DFT results

## ZrSiS4 (P-1), (001) surface
r2SCAN+rVV10 results
ionization energy: 6.82 eV

## Ba$_{2}$CeAs$_{2}$H$_{2}$ (R-3m, no. 166), (0001) slab
r2SCAN+rVV10 results
ionization energy: 3.64 eV

## BiCl$_{6}$Tl (#12), (010) slab
vdW-DF3-opt2 results
ionization energy: 7.75 eV

## MgS$_{2}$Sr (#166), (10$\bar{1}$4) slab
r²SCAN results
ionization energy: 4.95 eV